Computed values

[rev-vdW-DF2] low-cristobalite SiO2(101) (single-silanol coverage: 4.9 nm⁻²), band of the bend of OH bonded to Si (the lower in wavenumber of 2 such; one mode per cell) at the reacting site after the step O-H* + SiH3(NiPr2) → O-SiH3* + HNiPr2, 1.6 nm² surface cell (remark: not checked against measurements; the product may have lower forms; less sure, as it couples to atoms that were held): IR intensity per cell with the field normal to the surface = 19 km/mol
[PBEsol] hydrogen-terminated silicon (100)-(2×1) with one hydrogen atom at each end of every dimer, band of the bend of SiH bonded to three Si (2 modes per cell) at the reacting site before the step Si-H* + HfCl4 → Si-Cl* + HfHCl3, 1.2 nm² surface cell (remark: not checked against measurements; rough, from few k-points): IR intensity per cell summed over both in-plane directions = 580 km/mol